Crystal	System	Theory	Remark	Result
gas-phase oxidative-addition pathway from Mo(C₆H₆)(CO)₂ + CH₃OH to MoH(C₆H₆)(CH₃O)(CO)₂	-	transition-state theory with Eckart tunneling on PW6B95-D3(BJ)//ωB97X-D3(BJ)	the same calculation in ωB97M-V missed its lab check on rates; may be far slower at low pressure	log10 of the rate constant in cm³ molecule⁻¹ s⁻¹ (100 °C, high-pressure limit) -18.7; log10 of the rate constant in cm³ molecule⁻¹ s⁻¹ (200 °C, high-pressure limit) -17.8; log10 of the rate constant in cm³ molecule⁻¹ s⁻¹ (300 °C, high-pressure limit) -17.2; log10 of the rate constant in cm³ molecule⁻¹ s⁻¹ (400 °C, high-pressure limit) -16.7
an O vacancy with added 2 H near the interface of SiO2 on relaxed Si0.5Ge0.5(001)	0.0 Å into the amorphous SiO2 from interface 1	HSE06	one site in one model; a metastable level; the passivant doesn't stay bonded at the defect; this method missed its lab check	transition level above valence band of Si0.5Ge0.5 (+2/+1) 0.05 eV
Si₀.₅Ge₀.₅(100)(2×1) with two Cl per dimer (one on each atom)	etch step (*Ge)GeCl3 → *GeCl + GeCl2(g) (GeCl2 leaving; once the site has reacted with 2 HCl), at the Ge that starts bonded to Cl at 2.15, Cl at 2.15, Cl at 2.16 and Ge at 2.49 Å, whose 2.15 Å bond breaks, whose 2.49 Å bond breaks, 1.22 nm² cell	rev-vdW-DF2//r2SCAN+rVV10	r2SCAN+rVV10 missed its lab check on barriers; includes the strain of a crowded layer; one random arrangement of the alloy	activation barrier 0.71 eV
HfO₂(1̄11) in its monoclinic phase, terminated by 2.3 terminal and 2.3 bridging OH per square nanometre, with OH then replaced by F at a density of 3.1 per square nanometre	recoil ejection of HfF from the surface, kick along the outward normal to the group HfF as a whole with ligands that it shared with its neighbours, which has 6 Hf-O and 1 F-Hf bonds to the surface and whose Hf lies 2.01 Å below the highest atom, 1.31 nm² cell at 0 K	r2SCAN	-	mean Bader charge of the O bonded to it (before the kick) -1.31 e